Calculated properties

AgK2I3 [Pnma] by hybrid DFT (HSE06) → calculated direct band gap 3.75 eV, calculated band gap with SOC 3.48 eV, calculated minimum direct band gap with spin-orbit coupling 3.48 eV
InBa3B9O18 [P63/m] by DFT (r2SCAN) → CBM effective mass 0.66 m₀